Computed values

compound	system	theory	remark	result
zinc-blende SiC (3C, F-43m) with 6.25% Pb substitution on the C sublattice (3.0×10²¹ dopants/cm³)	periodic charge-neutral doping, pristine r2SCAN lattice constants, SOC not included	LAK on r2SCAN geometries	not checked against measurements; the doped cell is a semimetal; the valence band edge is ill-defined	theoretical first moment of the lowest in-gap impurity band above the VBM 0.71 eV; theoretical bottom of the lowest impurity band in the gap, above the valence band edge 0.49 eV; theoretical top of the lowest impurity band in the gap above the valence band edge 1.21 eV; percent occupancy of the lowest impurity band in the forbidden gap 100 %; share on Pb of the lowest impurity band in the gap 33 %; Pb neighbor projection of the lowest in-gap impurity band 24 %
GaN:Bi (P63mc, [Bi] = 2.7×10²¹ cm⁻³, 6.25% of N sites)	periodic charge-neutral doping, pristine r2SCAN lattice constants, SOC not included	r2SCAN meta-GGA	not checked against measurements; the doped cell is a semimetal	theoretical first moment of the lowest in-gap impurity band above the VBM 0.50 eV; theoretical bottom of the lowest impurity band in the gap, above the valence band edge -0.11 eV; theoretical top of the lowest impurity band in the gap above the valence band edge 0.85 eV; percent occupancy of the lowest impurity band in the forbidden gap 100 %; share on Bi of the lowest impurity band in the gap 33 %; Bi neighbor projection of the lowest in-gap impurity band 27 %